crystal  case  method  ΔE_f [eV]
beta-Bi2O11Ti4  neutral titanium interstitial (Ti_i), 34-atom cell, chemical potentials of the pure elements  DFT (PBE)  -0.02